First-principles data

Formula  Symmetry  Case  Theory  Result
NiAs-type NbS  -  under biaxial strain of -3% in the (10-10) plane  vdW-DF3-opt1  mean density of states in a window of roughly ±0.2 eV centred on E_F 0.599 states/eV per atom; average Fermi velocity 5.526 10⁵ m/s; E(ε) − E(0) 26.47 meV per atom; direction-averaged in-plane stress σ_ip (positive for tension) -9.812 GPa
LiRu2Si  Fm-3m, No. 225  with the lattice vectors of LiCo2Si  mBEEF  mean density of states in a window of roughly ±0.2 eV centred on E_F 0.693 states/eV per atom; average Fermi velocity 6.927 10⁵ m/s
Ni2CuSb  Fm-3m, No. 225  -  HSE06  mean density of states in a window of roughly ±0.2 eV centred on E_F 0.336 states/eV per atom; average Fermi velocity 9.460 10⁵ m/s
PdAu3Zn4  P4/mmm, No. 123  -  AM05  mean density of states in a window of roughly ±0.2 eV centred on E_F 0.278 states/eV per atom